TiNb2Ru5Al2 [P4/mmm] by DFT-PBEsol → K0 234 GPa
cubic Cs2AgPBr6 [Fm-3m] by SevenNet-l3i5 (machine-learned potential) → K0 24 GPa
CaFeBiHfO6 [R3] by DFT-PBEsol (remark: not the ground state) → K0 138 GPa
monoclinic Cs4KNaAt6 [C2/m] by PET-MAD-S 1.6 (machine-learned potential) (remark: doubtful: it relaxed to a cell whose proportions differ from the given one's by over 8%) → K0 10 GPa
tetragonal lanthanum nickel germanide (LaNiGe) [I41md] by PET-OMat-S (machine-learned potential) → K0 85 GPa
tetragonal KTlH2Cl4 [I422] by PET-MAD-S 1.6 (machine-learned potential) → K0 18 GPa
Sn4HgPbS2Te4 [Cm] by DFT-PBEsol → K0 26 GPa
rhombohedral hafnium niobium carbide (HfNb2C2) [R-3m] by DFT-PBEsol → K0 239 GPa
orthorhombic Al4P2AsSb [Amm2] by PET-OMAD-S (machine-learned potential) → K0 69 GPa
trigonal cesium sodium lead fluoride (CsNaPbF6) [P312] by DFT-PBEsol → K0 19 GPa
tetragonal strontium hafnium selenide (Sr2HfSe4) [I4/mmm] by DFT-PBEsol → K0 55 GPa
tetragonal intermetallic CoPtCu [P4/nmm] by DFT-PBEsol → K0 224 GPa
tetragonal intermetallic TaAlW6 [P4/mmm] by DFT-PBEsol → K0 273 GPa
cubic intermetallic ZrPdAuZn [F-43m] by MACE-MPA-0 (machine-learned potential) → K0 123 GPa
Zr4Ru [I4/m] by DFT-PBEsol → K0 120 GPa
Rh2InSn [P4/mmm] by hybrid DFT (HSE06) → K0 172 GPa
tetragonal intermetallic BaSrLi [I4mm] by DFT-PBEsol → K0 11 GPa
Ga7P4N3 [R3m] by DFT-PBEsol → K0 105 GPa
trigonal magnesium cadmium zinc sulfide (MgCdZnS3) [P3m1] by MACE-MPA-0 (machine-learned potential) → K0 57 GPa
MnRh4 [I4/m] by PET-OMat-S (machine-learned potential) (remark: not the ground state) → K0 156 GPa
orthorhombic intermetallic Zr2ZnGa5 [Cmmm] by DFT (r2SCAN) → K0 107 GPa
rhombohedral ZnSeSC2O6F6 [R3] by HSE06+D3(BJ) → K0 13 GPa
In3Ga3As4Sb2 [P3m1] by DFT-PBEsol → K0 55 GPa
monoclinic strontium magnesium zirconium nitride (Sr2MgZr3N6) [C2/m] by DFT-PBEsol → K0 166 GPa
TaNbWCu [P4mm] by DFT-PBEsol → K0 217 GPa
tetragonal tantalum niobium carbide (Ta2NbC3) [P4/nmm] by DFT-PBEsol → K0 335 GPa
trigonal SrMg2SbBi [P3m1] by DFT-PBEsol → K0 38 GPa
hexagonal ordered Mo0.5W0.5Rh3 [P-6m2] by PET-OMAD-S (machine-learned potential) → K0 286 GPa
trigonal LuHfSbO6 [P312] by DFT-PBEsol → K0 157 GPa
rhombohedral intermetallic Ti2V3Ni [R-3m] by PET-OMat-S (machine-learned potential) → K0 149 GPa
rhombohedral calcium rhodium arsenide (Ca2Rh3As) [R-3m] by DFT-PBEsol → K0 130 GPa
Sc2Ir3Ga [R-3m] by PET-OMat-S (machine-learned potential) → K0 181 GPa